DFT results

* adsorbate-free Mo (110) facet, surface Mo atom (bonded to 10 Mo, and to O and C of the adsorbate; 0.1 Å above the adsorbate-free surface's top heavy atom) beside the adsorbed product of the step OMe* → O* + CH3* (earlier: OMe is adsorbed alone), coverage 0.89 per nm²: r2SCAN ΔSCF on r2SCAN+rVV10 geometries (remark: the product may have lower forms) core-level Mo 3d5/2 binding energy (from the Fermi level, calibrated to one measured line) 227.91 eV, core-level Mo 3d5/2 binding-energy shift (relative to the substrate's own line) 0.02 eV, initial-state part of the Mo 3d5/2 shift (relative to the substrate's own line) 0.10 eV, final-state (screening) part of the Mo 3d5/2 shift (relative to the substrate's own line) -0.08 eV